1. K(110) on PtSi(011) (MnP structure): r2SCAN+rVV10 ideal work of separation 1.41 J/m², Wad (capped at 2γ_metal) 0.26 J/m², angle of contact 0 deg, vertical distance across the interface 1.86 Å
2. Be/InGaAs2(001) interface: r2SCAN with HSE06 band edges (remark: this method failed a lab check: a barrier's change between two contacts on one III–V crystal; this method failed a lab check: a barrier's change between two nitrides or other such compounds on Si or Ge) Ec − EF at the interface -0.17 eV, EF − Ev at the interface 0.68 eV
3. Ti3AlC2/ZnO(000-1) interface: r²SCAN interface energy E_int -5.13 J/m²
4. Y0.7Hf0.3O1.41N0.16/4H-SiC interface: r2SCAN with hybrid band edges (remark: a learned potential made the glass; this method failed a lab check: barrier for electrons) ΔEc (Y0.7Hf0.3O1.41N0.16 minus 4H-SiC) 0.064 eV
5. LiBr(110) (Fm-3m)/PbO(100) (Pbcm) stack: r2SCAN+rVV10 ideal work of separation 0.26 J/m², shortest distance across the interface 3.56 Å, interface dipole barrier -0.01 eV
6. Al0.0625Ga0.9375N/In0.25Ga0.75N on ZnO(0001): HSE06 + SOC conduction band offset Ec(In0.25Ga0.75N) − Ec(Al0.0625Ga0.9375N) -0.638 eV, theoretical energy gap of Al0.0625Ga0.9375N 3.141 eV, theoretical energy gap of In0.25Ga0.75N 2.291 eV
7. La2Zr2O7(110) (Fd-3m) on Cu3VSe4(110) (P-43m): r2SCAN+rVV10 with HSE06 band edges valence band offset Ev(La2Zr2O7) − Ev(Cu3VSe4) -2.29 eV, conduction band offset Ec(La2Zr2O7) − Ec(Cu3VSe4) 1.56 eV
8. MnNi3/4H-SiC(000-1) interface: r²SCAN interface energy E_int 2.06 J/m²
9. Fd-3m Ti2C(100) on Pnma Sb2Se3(100): r2SCAN+rVV10 with HSE06 band edges (remark: this method failed a lab check: a barrier's change between two metals on one substrate) Ec − EF at the interface 0.65 eV, EF − Ev at the interface 0.69 eV
10. P63/mmc Ta2GaC(0001) on I-42d MgGeAs2(110): r2SCAN+rVV10 with HSE06 band edges (remark: this method failed a lab check: a barrier's change between two metals on one substrate) Ec − EF at the interface 0.60 eV, EF − Ev at the interface 0.91 eV
11. Tm/InGaAs2(110) interface: r²SCAN interface energy E_int -3.46 J/m²
12. crystalline W3TaC4/ZrO2 interface: r2SCAN with HSE06 band edges (remark: a learned potential made the glass; doubtful) EF − Ev at the interface 3.924 eV
13. YScO3(100) (Pnma) on LaAlO3(110) (Pm-3m): r2SCAN+rVV10 with HSE06 band edges valence band offset Ev(YScO3) − Ev(LaAlO3) -0.30 eV, conduction band offset Ec(YScO3) − Ec(LaAlO3) 1.13 eV
14. Lu/HfO2 interface: r²SCAN (remark: a learned potential made the glass) metal work function after separation from the dielectric 3.123 eV, unrelaxed W_sep 4.314 J/m²
15. Ir(111)–KBr(001) interface: r2SCAN+rVV10 vertical distance across the interface 2.82 Å
16. P-3m1 SiTe2(0001) on Cm AlGa3N4(010) [wurtzite (11-20)]: r2SCAN+rVV10 shortest distance across the interface 2.91 Å, interface dipole barrier -0.43 eV